{"formula": "Zr10In3Sn3", "sg": "#189", "xc": "r2SCAN+rVV10, Reuss's bound at 300 K", "r2SCAN Reuss-averaged bulk modulus at 300 K [GPa]": 106.3}